PbIn4P4Se in R3m, no. 160 was studied in LDA, where its mean atomic volume equals 27.1 Å^3/atom.
Within r²SCAN, CsBi2F7 in Cmmm (at 5 GPa) (remark: without LO-TO splitting) is found to have a highest-frequency Γ mode without LO–TO splitting of 500 1/cm.
Within DD-r²SCANH, zincblende magnesium selenide in F-43m, no. 216 (under biaxial strain of +0.8% in the (001) plane) is found to have a calculated electronic band gap of 4.41 eV. Experimentally, unstrained MgSe (zinc blende, F-43m) has a band gap of 4.05 eV (300 K).
the Sc-Ru-Pd compound Sc2RuPd in P4/mmm, no. 123 (fixed Sc2RuNi cell) was studied in HSE06 (remark: doubtful: differences from other cells or methods may come from unequal k-meshes, smearings or other settings; without LO-TO splitting), where its highest-frequency Γ mode without LO–TO splitting equals 360 1/cm.